Crystal & Symmetry & Case & Functional & Minimum interatomic distance [angstrom] \\
\hline
Y$_{3}$Ag$_{8}$ & C2/m & - & r2SCAN & 2.954 \\
Ti$_{6}$N$_{5}$ & C2/m & - & r2SCAN & 2.015 \\
Ta4CN & C2/m & - & r2SCAN & 2.175 \\
HfSnSe$_{2}$Te$_{2}$ & C2/m & - & PBEsol & 2.654 \\
CoNiTe$_{4}$ & C2/m & - & PBEsol & 2.513 \\
Ta$_{2}$Pt$_{4}$Ni$_{3}$ & C2/m & - & r2SCAN & 2.583 \\
Rh$_{3}$Ni$_{2}$CuAl$_{6}$ & C2/m & - & r2SCAN & 2.523 \\
Hf$_{4}$ZrC$_{2}$N$_{3}$ & C2/m & - & r2SCAN & 2.238 \\
Cd$_{2}$HgSe$_{2}$Te & Cm & - & HSE06 & 2.660 \\
Nb$_{4}$W$_{3}$ & Cm & - & r2SCAN & 2.745 \\
Ru2Co3Ni2 & Cm & - & PBEsol & 2.454 \\
Cd$_{3}$O$_{2}$Cl$_{2}$ & P2$_{1}$/c & - & r2SCAN & 2.133 \\
La$_{2}$ZnGa$_{2}$ & C2/m & - & r2SCAN & 2.620 \\
MgAg$_{8}$In$_{2}$ & C2/m & - & r2SCAN & 2.875 \\
Ca3Ir2Ge4 & C2/m & - & r2SCAN & 2.432 \\
Co$_{2}$Ni$_{3}$Al$_{2}$ & C2/m & - & PBEsol & 2.331 \\
Pt$_{7}$Ag$_{5}$ & P2/m & - & r2SCAN & 2.730 \\
Ba$_{4}$SbBr$_{5}$ & C2/m & - & HSE06 & 3.193 \\
monoclinic La$_{2}$MnNiO$_{6}$ & - & - & HSE06 & 1.893 \\
LiPoO$_{2}$Br & P2$_{1}$/m & - & r2SCAN & 1.914 \\
BaIn$_{4}$Sb$_{2}$ & C2/m & - & PBEsol & 2.834 \\
tetragonal NaBH$_{4}$ & P4$_{2}$/nmc & (001) surface, 11.6 Å thick film & HSE06 & 1.220 \\
Sc2Co2Si & C2/c & - & r2SCAN & 2.302 \\
ordered Sn$_{0.5}$Ge$_{0.5}$ & C2/m & - & r2SCAN & 2.585 \\